DFT results

formula  symmetry  case  functional  result
rhombohedral AuPtLaAg  #160  -  BEEF-vdW  E_form -0.66 eV per atom
trigonal HgZn5S2Te4  #156  -  PET-OMat-S (machine-learned potential)  C44 17.73 GPa; isotropic Poisson ratio (VRH) 0.312; longitudinal sound speed in the polycrystalline material 3.558 km s⁻¹; S-wave velocity of the polycrystalline material 1.858 km s⁻¹; Debye characteristic temperature from elastic data 205.2 K
RuNiCuAl2  I4mm  -1.2% uniaxial strain along [110]  r2SCAN meta-GGA  mean ε_trans 0.331 %
NaCu2PSe4  I-42m  -  PET-MAD-S 1.6+D3(BJ) (machine-learned potential)  E_form -0.42 eV per atom